First-principles data

With r2SCAN+rVV10, we obtain for C12H8F3N3O (space group P-1) a H–N nearest-neighbor distance of 1.02 angstrom, a C–H nearest-neighbor distance of 1.08 angstrom, a C–O nearest-neighbor distance of 1.23 angstrom, a C–N nearest-neighbor distance of 1.33 angstrom, a C–F nearest-neighbor distance of 1.34 angstrom and a smallest carbon–carbon separation d_min of 1.38 angstrom.
With DFT (r2SCAN), we obtain for EuRuCdH6 (space group F-43m, #216) a net magnetization of 0.90 T.
Calculations on CaPt4Au (space group F-43m, #216) with DFT (r2SCAN) yield a reflectance at a wavelength of 450 nm of 54 %, a reflectance at a wavelength of 550 nm of 55 %, a reflectance at a wavelength of 633 nm of 55 % and a reflectance at a wavelength of 650 nm of 58 %.
Calculations on Mn2Pd4AlSn (space group R-3m, #166) with DFT (r2SCAN) yield an abs(m_spin) on Mn (SOC) of 4.10 Bohr magnetons and a total ms (with SOC) of 8.75 μB per formula unit.
Calculations on K6H2Cl3F (space group C2/m, #12) with hybrid DFT (HSE06) yield a computed Eg (direct) of 5.49 eV and a computed electronic band gap Eg with SOC included of 5.29 eV.
With DFT (r2SCAN), we obtain for Ca3Al2Sn4 (space group C2/m, #12) a shear elastic modulus of 21.5 GPa, a Young modulus of 55.5 GPa, a Poisson's ratio (μ) of 0.29, a density of 4.43 g/cm3, a bulk modulus of elasticity of 42.9 GPa and a universal elastic anisotropy index of 1.2.
Calculations on MgTiTa (space group P4/nmm, #129) with DFT (r2SCAN) yield an unscreened Drude ħω_p of 3.63 eV, a smallest eigenvalue of the unscreened plasma frequency tensor of 2.68 eV, a first (lowest) plasmon energy of 13.94 eV, a −Re(ε)/Im(ε) at a wavelength of 633 nm of 0.65, an absorptance averaged over the solar spectrum in the opaque limit of 38 % and a light transmittance τv of a 10 nm layer of 28 %.
With r2SCAN+rVV10, we obtain for EuGe2I6 (space group C2/m, #12) an effective hole mass parallel to b of 4.5 m_0.
With r2SCAN+rVV10 shifted to the HSE06 gap, we obtain for NaInBr2 (space group Fd-3m) a photon energy at which the direct absorption coefficient reaches 10 μm⁻¹ of 3.75 eV, an absorption coefficient at 589 nm from direct transitions of 0.00 per μm and a maximum theoretical PV efficiency for a 0.5-micrometer-thick absorber (direct absorption only) of 0.7 %.
With DFT (r2SCAN), we obtain for Mg5Zr4 (space group I4/mmm, #139) a shear elastic modulus of 35.2 GPa, a Young modulus of 88.6 GPa, a Poisson's ratio (μ) of 0.26, a density of 3.94 g/cm3, a bulk modulus of elasticity of 61.0 GPa and a universal elastic anisotropy index of 2.2.
Calculations on Tl3CuMn2Cl8 (space group P-3m1) with r2SCAN+U+rVV10 shifted to the HSE06 gap yield a n∞ of 1.91, an ε_inf of 3.64, an index of refraction n for 589 nm light of 1.96, a long-wavelength birefringence of 0.092, a 589 nm birefringence of 0.103 and an Abbe number (νd) of 26.
With DFT (r2SCAN), we obtain for YZr2Rh2 (space group I4/mmm) a Rh-site Vzz of -7.45 ×10²¹ V/m² and an asymmetry parameter of the electric field gradient at Rh of 0.00.
Calculations on Mn6RuPt (space group P4/mmm, #123) with DFT (r2SCAN) (remark: metallic, and in good metals electrons carry most of the heat) yield a Pugh's ratio B/G of 1.61, a vl of 5.03 km/s, a shear-wave speed cs of 2.93 km/s, an average sound velocity of 3.25 km/s, a characteristic Debye temperature Θ of 401 K and a glass limit of κ_lat of 1.0 W/(m·K).
Calculations on YMnIn5 (space group P4/mmm, #123) with DFT (r2SCAN) yield a largest sphere-integrated spin magnetic moment of 3.65 Bohr magnetons.
With DFT (r2SCAN), we obtain for BaPdAg (space group C2/m, #12) a volume per atom of 27 Å³ per atom.
With DFT (r2SCAN), we obtain for Sc2Pd3Al9 (space group C2/c, #15) a DOS(EF) of 0.32 per eV per atom.